alpha-PbF2 (space group Pnma), (001) surface, 11.5 Å film / GLLB-SC / theoretical band gap E_g: 7.4 eV; vs experimental value: bulk PbF2 (CaF2 type, Fm-3m): band gap 5.0 eV (approximate)
YSc₂N₃ (space group I4/mmm), (110) facet, 6.9-Å-thick slab / DFT-HSE06 / VBM depth below vacuum: 3.7 eV
WSeTe, neutral Se antisite on the Te site (Se_Te) in a sheet, supercell of 36 atoms at an in-plane biaxial strain of +1.2% / HSE06@PBE (remark: doubtful) / VBM depth below vacuum: 5.4 eV
beta-manganese pyrovanadate (space group C2/m), (010) facet, 4.3-Å-thick slab / DFT-r2SCAN / highest spin magnetic moment among all atomic sites: 3.908 Bohr magnetons
Cd₄SSeTe₂ (space group R3m), neutral Te antisite on the S site (Te_S), 32-atom host supercell / DFT-PBEsol / mean outward displacement of first-shell atoms from the defect site: 0.191 Å / displacement d_max of the most displaced host atom: 0.195 Å
Mo₂SeTe₃ (space group P3m1), Mo-site Cr (Cr_Mo) (next to 6 Te), -2.25% (0001) epitaxial strain, dopant fraction 1/8 / rev-vdW-DF2 (remark: doubtful) / cell length a: 3.362 Å / cell parameter along the c axis: 13.98 Å / average distance from the impurity site to the 6 nearest atoms: 2.636 Å / ΔV/V (per-atom volumes): -0.412 %
ScSbGa₂YN₅ (space group Imm2) / DFT-PBE (remark: doubtful: it includes the strain energy of another functional's geometry) / enthalpy of formation: -0.5 eV atom⁻¹
zinc blende gallium arsenide / HSE06@PBE / theoretical minimum vertical band gap: 1.127 eV; vs experimental value: band gap 1.43 eV (sphalerite, at Γ)